Simulation summary

At the r²SCAN level, the N-terminated rock-salt TaN(111) / Si-terminated fluorite CoSi2(111) junction (lower crystal first, 13:9 ratio of surface cells, max. strain 0.3%, 14° between close-packed directions of adjacent crystals) (remark: an idealized interface; a layer is distorted or partly rebuilt) shows a net Bader charge per area of the lower TaN of 1.7 e/nm² and a net Bader charge per area of the upper CoSi2 of -1.7 e/nm².